Computed values

Y3ScB8 (space group No. 191) | DFT-LDA | N(E) within ~0.4 eV of E_F: 0.345 states/eV per atom
Ti2PtNiSi2 (space group No. 31), Pd_Pt, site fraction 1/4 | AM05 (remark: doubtful: the average over energy may be far from the value at the Fermi level itself, and can even change the other way) | N(E) within ~0.4 eV of E_F: 0.499 states/eV per atom